Simulation summary

1. C₃₀H₃₆B₂O₄ (space group No. 2): HSE06 calculated minimum direct energy gap 4.03 eV, calculated band gap including spin-orbit coupling 3.94 eV
2. La2Ir5B2 (space group R-3m): r2SCAN average atomic basin volume of lanthanum from Bader analysis 18.6 Å3, average atomic basin volume of iridium from Bader analysis 18.3 Å3, average atomic basin volume of boron from Bader analysis 6.6 Å3
3. CaBiO2I (space group Cmcm): r2SCAN+SOC bandgap (r2SCAN, SOC included) 2.99 eV
4. Ba2(O2)F2 (space group C2/m): r2SCAN E_hull 43 meV per atom, cohesive energy of the solid 5.01 eV/atom, density ρ 5.06 g/cm³